DFT results

crystal & symmetry & theory & remark & result \\
\hline
monoclinic C$_{15}$H$_{12}$BrClN$_2$O$_3$ & #9 & r²SCAN+rVV10 & - & electrons per atom (filled shells, N 2p) 3.3; band centre from the valence band top (filled shells, N 2p) -5.47 eV; electrons per atom (filled shells, Br 4p) 5.0; band centre from the valence band top (filled shells, Br 4p) -2.63 eV; electrons per atom (filled shells, Cl 3p) 5.1; band centre from the valence band top (filled shells, Cl 3p) -3.26 eV \\
monoclinic Sr$_3$CrSn$_2$O$_9$ & #12 & r²SCAN+U & - & electrons per atom (filled shells, O 2p) 5.1; band centre from the valence band top (filled shells, O 2p) -2.37 eV \\
ErCu2PuO2S2 & P4mm, No. 99 & DFT-r2SCAN & - & energy above hull 52 meV/atom; density 8.62 g/cm³ \\
La3Ni2Ir7 & R-3m & DFT-r2SCAN & metallic, and in good metals electrons carry most of the heat & bulk over shear modulus 3.10; longitudinal sound speed 4.37 km/s; transverse sound speed 2.07 km/s; mean sound speed 2.33 km/s; Debye temperature 267 K; minimum lattice thermal conductivity 0.70 W/(m K) \\
Sc8C3OS4 & R-3m & DFT-r2SCAN & - & resistivity times mean free path along worst axis 22.3 ×10⁻¹⁶ Ω m² \\
hexagonal Ti$_4$PN$_3$ & #194 & DFT-r2SCAN & - & resistivity times mean free path along worst axis 22.1 ×10⁻¹⁶ Ω m² \\
tetragonal YRuBN & #129 & DFT-r2SCAN & - & energy of formation -1.11 eV/atom \\
CoPd6Zn & P4/mmm & DFT-r2SCAN & - & elastic constant (C11) 207 GPa; elastic constant (C12) 166 GPa; elastic constant (C13) 151 GPa; elastic constant (C33) 207 GPa; elastic constant (C44) 72.3 GPa; elastic constant (C66) 84.3 GPa \\
K2SnF6 & P-3m1 & DFT-r2SCAN & - & field gradient Vzz (K) -0.62 ×10²¹ V/m²; field gradient's asymmetry (K) 0.00; quadrupole coupling size (K) 0.901 MHz; highest NQR line (K) 0.451 MHz; field gradient Vzz (Sn) 3.72 ×10²¹ V/m²; field gradient's asymmetry (Sn) 0.00 \\
cubic LaScIr$_4$ & #216 & DFT-r2SCAN & - & permittivity at 633 nm (ε1) -18; permittivity at 633 nm (ε2) 39 \\
La8CoAg2 & C2/m & DFT-r2SCAN & - & electrons per atom (filled shells, La 5d) 2.3; band centre from the Fermi level (filled shells, La 5d) -1.13 eV; electrons per atom (filled shells, La 4f) 0.1; band centre from the Fermi level (filled shells, La 4f) -0.96 eV; electrons per atom (filled shells, Co 3d) 7.9; band centre from the Fermi level (filled shells, Co 3d) -1.68 eV \\
trigonal RbLiTcCl$_6$ & #163 & r²SCAN+rVV10 shifted to the HSE06 gap & - & refractive index at 589 nm (across c) 1.87; refractive index at 589 nm (along c) 1.85 \\
cubic PdGaSb & #216 & DFT-r2SCAN & - & mean Bader basin volume (Pd) 19.8 Å³; mean Bader basin volume (Ga) 16.8 Å³; mean Bader basin volume (Sb) 24.7 Å³ \\
triclinic C$_8$H$_8$BrNO & #2 & r²SCAN+rVV10 & - & electron mass (at 20° from the normal to the ac plane) 6.3 m_e; electron mass (at 17° from [1−11]) 12 m_e; electron mass (at 21° from [1−1−1]) 14 m_e \\
trigonal Hg$_2$Tl$_7$ & #164 & DFT-r2SCAN & - & mean Bader basin volume (Hg) 29.3 Å³; mean Bader basin volume (Tl) 29.4 Å³ \\
hexagonal FrVCl$_3$ & #194 & r²SCAN+U+rVV10 & - & hole mass (in the ab plane) 25 m_e; hole mass (along c) 11 m_e \\